We ran r2SCAN+rVV10 on Pd2SbTe3 (No. 8) and found that its energy above competing phases is 27 meV/atom and its states at Fermi level is 0.34 per eV per atom. When Ga4Al5Sb9 (P3m1) is calculated with r2SCAN+rVV10, the energy above competing phases is 2 meV/atom and the cohesive energy is 3.33 eV/atom. When Ca4La6IrPd39Al10 (No. 25) is calculated with DFT-r2SCAN, the energy above competing phases is 26 meV/atom and the states at Fermi level is 0.25 per eV per atom. We ran r2SCAN+rVV10 on LiGdGe30Te24Se8 (No. 1) (remark: with spin-orbit coupling) and found that its energy above competing phases is 67 meV/atom. When Mg4NiO5 (No. 43) is calculated with DFT-r2SCAN, the energy above competing phases is 85 meV/atom. We ran DFT-r2SCAN on Ta6Ga2Ge9As (No. 5) and found that its energy above competing phases is 52 meV/atom. We ran DFT-r2SCAN on LiAlGeSiN4 (No. 7) and found that its energy above competing phases is -6 meV/atom. We ran DFT-r2SCAN on K4Li3Tl2Ga3F18 (No. 164) and found that its energy above competing phases is 6 meV/atom. We ran DFT-HSE06 on Cu8Mo3O16(SO4) (Pm) and found that its energy above competing phases is 27 meV/atom. When K4PtO5 (C2) is calculated with DFT-r2SCAN, the energy above competing phases is 105 meV/atom. We ran DFT-r2SCAN on Ga5Pu3O12 (No. 230) (remark: with spin-orbit coupling) and found that its energy above competing phases is 59 meV/atom. When Ba11BiCu6W6O36 (No. 1) is calculated with r2SCAN+U, the energy above competing phases is 30 meV/atom and the states at Fermi level is 0.10 per eV per atom. When ScTi5C4N2 (No. 164) is calculated with DFT-r2SCAN, the energy above competing phases is 4 meV/atom and the states at Fermi level is 0.15 per eV per atom. When InGa3Sb3As (No. 31) is calculated with r2SCAN+rVV10, the energy above competing phases is 36 meV/atom. We ran DFT-r2SCAN on NaLaTi2O6 (No. 146) and found that its energy above competing phases is 23 meV/atom. When Be15In2Ge15N32 (P1) is calculated with r2SCANh, the energy above competing phases is 45 meV/atom. We ran DFT-r2SCAN on Mg6Ti9N16 (P2/m) and found that its energy above competing phases is 25 meV/atom. We ran r2SCAN+rVV10 on CsAgSiTe3 (No. 12) and found that its energy above competing phases is 44 meV/atom. We ran DFT-r2SCAN on HgTiO3 (No. 2) (remark: with spin-orbit coupling) and found that its energy above competing phases is 51 meV/atom. When ordered Mg0.25Zn0.75O (No. 160) is calculated with r2SCAN+rVV10, the energy above competing phases is 38 meV/atom. We ran r2SCAN+rVV10 on ZnBe4Se4S (No. 4) and found that its energy above competing phases is 26 meV/atom. We ran DFT-r2SCAN on Mg31Zn8RuO40 (No. 123) and found that its energy above competing phases is 35 meV/atom. We ran r2SCAN+rVV10 on CsY3Te4 (No. 166) and found that its energy above competing phases is 19 meV/atom and its states at Fermi level is 0.41 per eV per atom. We ran r2SCAN+rVV10 on PtPb2Bi2 (P4bm) (remark: with spin-orbit coupling) and found that its energy above competing phases is 34 meV/atom. We ran DFT-r2SCAN on CaMg3Ni2H8 (No. 2) and found that its energy above competing phases is 24 meV/atom. When MgW6O12 (No. 148) is calculated with DFT-r2SCAN, the energy above competing phases is 45 meV/atom. When Mg11BeSnSi11As24 (No. 1) is calculated with r2SCANh, the energy above competing phases is 22 meV/atom. We ran DFT-r2SCAN on K4Ta2Se9 (No. 2) and found that its energy above competing phases is 20 meV/atom. When BiW4(N2)(N3)23 (P1) is calculated with HSE06+D3, the energy above competing phases is 777 meV/atom. When Na4P2Se6 (No. 2) is calculated with r2SCAN+rVV10, the energy above competing phases is 19 meV/atom. We ran DFT-r2SCAN on Ti2ClF7 (C2/c) and found that its energy above competing phases is 19 meV/atom. We ran DFT-r2SCAN on Ni6IrZn3Ga2 (No. 1) and found that its energy above competing phases is 27 meV/atom and its states at Fermi level is 0.43 per eV per atom.